Calculated properties

compound & symmetry & theory & formation energy [eV/atom] & experiment \\
\hline
Ti2O3 & Immm & r2SCAN & -3.16 & Ti2O3 (R-3c): formation enthalpy = -1521.6 kJ/mol (298 K) \\